[MS-B86bl] PbCdSe₂ in P4/mmm, No. 123: V/N = 26.5 Å^3/atom
[PBEsol+D3(BJ)] GaAl₂P₃ in P3m1, No. 156: V/N = 20.1 Å^3/atom
[SevenNet-0 (machine-learned potential)] LaY₃Zn₃Ga in R3̄m, No. 166, R3̄m chemical order, 50% hetero-pairs: V/N = 24.0 Å^3/atom
[r2SCAN+SOC] Ca₂PdAu₃In₂ in P3m1, No. 156: V/N = 21.6 Å^3/atom